Calculations on a substitutional copper impurity at the aluminum site (Cu_Al) in Al3InP4 (space group P-43m) (atomically ordered alloy) with DFT-r2SCAN yield a Bader charge of the Cu atom in charge state 0 of 0.40 e and a Bader charge of the Cu atom in charge state -2 of 0.29 e. With DFT-r2SCAN, we obtain for Cu on Zr's site in ZrSiO4 (space group I41/amd) (remark: this charge state isn't settled) a Bader charge of the Cu atom in charge state 0 of 1.55 e.